Within LDA, (Y + Mo)-doped rutile TiO2 (16-f.u. cell, Ti sites substituted with 2 Y and 1 Mo) (lowest-energy configuration found, relaxed to zero stress, space group P1, parent rutile axes with a ≤ b) (remark: the same calculation in PBEsol on the r2SCAN+rVV10 structure missed its lab check; the rutile cell is partly reconstructed; the rutile cell can't hold a distortion that may lower it) is found to have an electronic dielectric constant along a of 6.90, an ε^∞_bb of 6.85 and an optical-frequency dielectric constant for E ∥ c of 7.79.
perovskite SrZrO3 with 2 Gd substituting for Sr and 1 Sr vacancy per 8 formula units (unstressed, most stable arrangement identified, Pm space group, pseudo-cubic notation with a ≤ b ≤ c) was studied in PBEsol (remark: the same calculation in PBEsol on the r2SCAN+rVV10 structure missed its lab check), where its electronic dielectric constant along a equals 4.63, its ε^∞_bb equals 4.66 and its optical-frequency dielectric constant for E ∥ c equals 4.76.